Computed values

compound & symmetry & functional & volume [Å³ per atom] \\
\hline
Mg4Ga3InZn8 & P-1 & r²SCAN+D3(BJ) & 16.7 \\
Al3NiRhPt & I4/mmm & SevenNet-0 (machine-learned potential) & 13.5 \\
VW3CN3 & P3m1 & DFT-PBEsol & 9.7 \\
Pd4Au3 & Immm & DFT-PBEsol & 15.6 \\